hydroxylated β-Ga2O3(010), with 5.8 terminal OH and 5.8 bridging OH per nm², Ga atom (in C4H10GaO; bonded to O and C, and to 2 O of the surface) of the adsorbed product of the step O-GaEt2* + N2O → O-GaEt(OEt)* + N2 (earlier: GaEt3 binds at O-H and loses Et as C2H6), coverage 0.73 per nm² by r2SCAN ΔSCF on r2SCAN+rVV10 geometries (remark: its lab check passed, but had no case like this; its calibration, in a metal, may not carry over; the product may have lower forms) -> Ga 2p3/2 BE (vs. E_vac of the adsorbate-free surface, one-point calibration to experiment) 1122.92 eV